Computed values

a Si vacancy near the interface of SiO2 on 4H-SiC(11-20), 0.7 Å into the 4H-SiC from interface 1, at a site bonded to 3 C + 1 O
functional: HSE06
remark: one site in one model; one charge is only metastable; the defect moves or rebonds away from this site; includes a wider rearrangement of the stack; its rebonding leaves an atom further out short of a bond; this method missed its lab check; includes rebonding
vertical transition level for charge -2 to -1 above the VBM of 4H-SiC: 1.78 eV
reorganization energy in the final charge state, q = -2 → -1: 1.54 eV
1D configuration coordinate offset ΔQ, charge states -1/-2: 20.3 amu^½ Å